Calculated properties

SevenNet-0 (machine-learned potential) run on Cr₃Rh₂₀V (Fmm2, #42) finished: formation energy from the elements = -0.11 eV atom⁻¹
PET-OMat-S (machine-learned potential) run on ordered Cd₀.₆Hg₀.₄S (Imm2, #44) finished: formation energy from the elements = -0.44 eV atom⁻¹
DFT-PBEsol run on CdNaRbSe₂ (Cccm, #66) finished: formation energy from the elements = -0.92 eV atom⁻¹
rMS-RPBEl run on Co₉GdSi₂ (I4₁/amd, #141) (remark: doubtful: it includes the strain energy of another functional's geometry) finished: formation energy from the elements = -0.26 eV atom⁻¹
vdW-DF2 run on As₂GaIn₂Sb (P3̄m1, #164) (remark: doubtful: it includes the strain energy of another functional's geometry) finished: formation energy from the elements = 0.23 eV atom⁻¹
MS-PBEl run on IrNi3Se8 (P-3m1) (remark: doubtful: it includes the strain energy of another functional's geometry) finished: formation energy from the elements = -0.23 eV atom⁻¹
DFT (r2SCAN) run on As₃Nb₂ (C2/m, #12) finished: formation energy from the elements = -0.52 eV atom⁻¹
PET-OMat-S (machine-learned potential) run on GeLaNi₂Sb (P4/nmm, #129) finished: formation energy from the elements = -0.73 eV atom⁻¹
DFT-PBEsol run on Ca5Ag (P4/mmm) finished: formation energy from the elements = -0.10 eV atom⁻¹
r2SCAN+SOC run on CaZnPb (P63mc) finished: formation energy from the elements = -0.50 eV atom⁻¹
WC run on O₆SnSr₂Ti (Fm3̄m, #225) finished: formation energy from the elements = -2.86 eV atom⁻¹
r2SCAN+D3(BJ) run on BaSSe (Cmcm, #63) finished: formation energy from the elements = -1.67 eV atom⁻¹
r2SCAN+D3(BJ)-ATM run on Cd₂SeTe₂Zn (Cmc2₁, #36) finished: formation energy from the elements = -0.61 eV atom⁻¹
DFT-PBEsol run on BP₃Ta₈ (P422, #89) finished: formation energy from the elements = -0.67 eV atom⁻¹
hybrid DFT (HSE06) run on LiCaGaF6 (P312) finished: formation energy from the elements = -3.32 eV atom⁻¹
hybrid DFT (HSE06) run on ZnInPS (R3m) finished: formation energy from the elements = -0.59 eV atom⁻¹
r2SCAN+D3(BJ) run on triclinic niobium trisulphide (remark: doubtful: it includes the strain energy of another functional's geometry) finished: formation energy from the elements = -1.04 eV atom⁻¹
TM run on BaLaSi₂Zn₂ (P3̄m1, #164) (remark: doubtful: it includes the strain energy of another functional's geometry) finished: formation energy from the elements = -0.53 eV atom⁻¹
rVV10 run on SeTaTe (P3m1, #156) finished: formation energy from the elements = -0.46 eV atom⁻¹
DFT (r2SCAN) run on Cl₆CsMgTl (P312, #149) finished: formation energy from the elements = -1.66 eV atom⁻¹
r2SCAN+SOC run on BaAl₂S₄ (barium aluminum sulfide) (P4/nbm, #125) (remark: doubtful: it includes the strain energy of another functional's geometry) finished: formation energy from the elements = -1.76 eV atom⁻¹
DFT (r2SCAN) run on CrN₅Ti₂Zr₂ (I4mm, #107) (remark: not the ground state) finished: formation energy from the elements = -1.65 eV atom⁻¹
DFT-PBEsol run on Cd₂Hg₂S₅Zn (I4̄m2, #119) finished: formation energy from the elements = -0.49 eV atom⁻¹
DFT-PBEsol run on Co₄Ge₃Hf₆Si₃ (Amm2, #38) finished: formation energy from the elements = -0.81 eV atom⁻¹